Calculated properties

ScGaAlN₃ (scandium gallium aluminum nitride) (space group P6₃mc), point defect Va_Al×, 36-atom simulation cell by mTASK => total magnetization of the cell 3 μ_B, largest local magnetic moment (spin contribution) 0.666 μ_B
β-MgMoO4 (space group C2/m), P substituting for Mg (site 1 of 2), 25% P by r2SCAN meta-GGA => total magnetization of the cell 1 μ_B
ZnCrAlS4 (space group Imma), neutral Cr-on-Al antisite, 28-atom cell by r2SCAN meta-GGA => total magnetization of the cell 15 μ_B, largest local magnetic moment (spin contribution) 2.889 μ_B
ordered RbCl₀.₇₅Br₀.₂₅ (space group I4/mmm), point defect Ba_Rb (next to 2 Br and 4 Cl), 1 out of 16 by WC (remark: doubtful) => total magnetization of the cell 0.250 μ_B, largest local magnetic moment (spin contribution) 0.124 μ_B
In₂Ga₂Al₃P₇ (indium gallium aluminum phosphide) (space group R3m), point defect Va_Ga× (site 2 of 2), 42-atom simulation cell by DFT (PBEsol) (remark: doubtful: the moment doesn't fit the electron count, so bands are partly filled on this k-mesh) => total magnetization of the cell 1.455 μ_B, largest local magnetic moment (spin contribution) 0.222 μ_B
trirutile nickel tantalate, point defect Ca_Ta, 1 out of 8 by r2SCAN meta-GGA => total magnetization of the cell 5 μ_B, largest local magnetic moment (spin contribution) 1.374 μ_B
BaSr₂S₃ (barium strontium sulfide) (space group P-3m1), point defect Va_Ba×, 24-atom simulation cell by r2SCAN+D4 (remark: doubtful: the moment doesn't fit the electron count, so bands are partly filled on this k-mesh) => total magnetization of the cell 1.758 μ_B, largest local magnetic moment (spin contribution) 0.139 μ_B
Heusler LiRhGa₂, point defect Fe_Rh, 1 out of 8 by r2SCAN+rVV10 (remark: doubtful) => total magnetization of the cell 1.869 μ_B
V₂Sn₂S₅Se₃ (space group Pm), point defect As_Se (site 2 of 3), 1 out of 6 by DFT-LDA => total magnetization of the cell 3.958 μ_B, largest local magnetic moment (spin contribution) 1.382 μ_B
fergusonite lutetium orthoniobate (space group C2/c), point defect P_O (4-fold site), doped with 12.5% phosphorus by r2SCAN meta-GGA => total magnetization of the cell 1 μ_B, largest local magnetic moment (spin contribution) 0.449 μ_B
YSc4AlN6 (space group Pm), neutral Sc vacancy (site 2 of 4), 24-atom cell by rVV10 (remark: doubtful: the moment doesn't fit the electron count, so bands are partly filled on this k-mesh) => total magnetization of the cell 0.668 μ_B, largest local magnetic moment (spin contribution) 0.137 μ_B
CoC₄N₂H₄Cl₂, point defect C_Cl× in a sheet, 26-atom simulation cell by TASK => total magnetization of the cell 3 μ_B, largest local magnetic moment (spin contribution) 1.695 μ_B
H2VO3 (space group C2/c), Ta substituting for V, 25% Ta by r2SCAN meta-GGA => total magnetization of the cell 4 μ_B, largest local magnetic moment (spin contribution) 1.154 μ_B
InSb₂Se₃ (space group P-3m1), point defect Va_Sb× (3-fold site), 48-atom simulation cell by r2SCAN+D3(BJ) (remark: doubtful: the moment doesn't fit the electron count, so bands are partly filled on this k-mesh) => total magnetization of the cell 1.219 μ_B, largest local magnetic moment (spin contribution) 0.155 μ_B
CaCl2 (space group P42/mnm), In substituting for Ca, 1 in 8 by r2SCAN meta-GGA => total magnetization of the cell 1 μ_B, largest local magnetic moment (spin contribution) 0.418 μ_B
tetragonal PbTiO3 (space group P4mm), C substituting for O (1-fold site), 1 in 18 by OFR2 => total magnetization of the cell 2 μ_B, largest local magnetic moment (spin contribution) 0.695 μ_B
GeCu₂O₄ (space group Fddd), point defect W_Cu, 1 out of 8 by r2SCAN meta-GGA (remark: doubtful: the moment doesn't fit the electron count, so bands are partly filled on this k-mesh) => total magnetization of the cell 1.231 μ_B, largest local magnetic moment (spin contribution) 0.668 μ_B
Ca4PdO6 (space group R-3c), La substituting for Ca (6-fold site), 1 in 16 by AM05 => total magnetization of the cell 1 μ_B, largest local magnetic moment (spin contribution) 0.210 μ_B
orthorhombic magnesium silicon nitride (space group Pna2₁), point defect Hf_Mg, 1 out of 8 by r2SCAN+rVV10 => total magnetization of the cell 2 μ_B, largest local magnetic moment (spin contribution) 0.609 μ_B
K2MgH4Cr2O10 (space group P-1), Cl substituting for O (site 2 of 5), 1 in 20 by AM05 => total magnetization of the cell 1 μ_B, largest local magnetic moment (spin contribution) 0.800 μ_B
rhombohedral germanium monotelluride, point defect Fe_Ge, doped with 12.5% iron by r2SCAN+rVV10 (remark: doubtful: the run may have ended in a false, metastable or unconverged electronic or spin state) => total magnetization of the cell 3.906 μ_B
KN2O2SF5 (space group P21/m), H substituting for O (2-fold site), 1 in 8 by r2SCAN+D3(BJ) => total magnetization of the cell 1 μ_B, largest local magnetic moment (spin contribution) 0.316 μ_B
half-Heusler TiPtGe (space group F-43m), point defect Cr_Ti, doped with 25% chromium by DFT (PBEsol) => total magnetization of the cell 2 μ_B, largest local magnetic moment (spin contribution) 2.501 μ_B
KNbO3 (space group Fd-3m), Hf substituting for Nb, 1 in 8 by optB88-vdW => total magnetization of the cell 0.996 μ_B, largest local magnetic moment (spin contribution) 0.062 μ_B